Computed values

Compound; Space group; System; Functional; Remark; Result
Hf₂Ni₂Zn₃; C2/m, monoclinic; -; PET-OMat-S (machine-learned potential); -; softest optical mode frequency at q = 0 (negative if unstable) 99.71 1/cm
In3GaAs4; P3m1; Ge substituting for Ga, 1 in 4; HSE; -; calculated occupied-unoccupied gap 0.000 eV
ordered InP₀.₁₂₅As₀.₇₅Sb₀.₁₂₅; Fmm2, orthorhombic; neutral V_{In} (next to 4 As), 32-atom cell, from the pure elements; r²SCAN; doubtful; formation energy E_f 3.68 eV
LuBiO₄; C2/c, monoclinic; -; r2SCAN+D4; -; calculated smallest valence-to-conduction band gap at the same k-point 1.084 eV
Mo₄NiCuAl₁₀; Pmmm, orthorhombic; neutral V_{Mo} (site 2 of 3), 32-atom cell; HISS; -; electronic DOS in a window of about ±0.4 eV centered on the Fermi energy 0.161 states/eV per atom
Mo₂GaC MAX phase; P6₃/mmc, hexagonal; Pt_{Mo}, 1 in 16; r²SCAN; -; electronic DOS in a window of about ±0.4 eV centered on the Fermi energy 0.527 states/eV per atom
BaMgPdAl; R3m; -; GGA-PBEsol; without LO-TO splitting; highest Γ-point phonon frequency 302 1/cm
Ca₃MgN; Pm3̄m, cubic; P_{N}, 1 in 7; HSE; -; electronic DOS in a window of about ±0.4 eV centered on the Fermi energy 0.500 states/eV per atom
In₃Se₄; R3̄m, rhombohedral; Mg_{In} (3-fold site), 1 in 12; r2SCAN+rVV10; -; electronic DOS in a window of about ±0.4 eV centered on the Fermi energy 0.129 states/eV per atom
Cs₂WO₂F₄; C2/m, monoclinic; -; HSE; -; calculated smallest valence-to-conduction band gap at the same k-point 4.266 eV
spinel Mg₂VO₄; -; Ag_{V}, 1 in 4; HISS; doubtful; total spin magnetic moment of the cell 2 μB
W2MoSiC4; P3m1; N substituting for C (next to 3 Mo and 1 W), 1 in 16; HSE; -; electronic DOS in a window of about ±0.4 eV centered on the Fermi energy 0.352 states/eV per atom
Fe5Ga2Si; I4/mmm; -; GGA-PBEsol; -; "electronic DOS in a window of about ±0.4 eV centered on the Fermi energy 0.833 states/eV per atom; spin polarization around the Fermi energy 19.40 %; highest spin moment of any atom 2.132 μB"
(100) Sc₂CoSi₂ surface; P4/mbm, tetragonal; 15.2 Å film; GGA-PBEsol; -; electronic DOS in a window of about ±0.2 eV centered on the Fermi energy 0.756 states/eV per atom
NaSr₂LaS₄; P2/m, monoclinic; neutral V_{Sr} (site 1 of 2), 32-atom cell; N12; doubtful: the moment doesn't fit the electron count, so bands are partly filled on this k-mesh; "total spin magnetic moment of the cell 1.642 μB; highest spin moment of any atom 0.231 μB"
Cs₂TlCl₅; I4mm, tetragonal; -; GGA-PBEsol; -; θD^el 83.99 K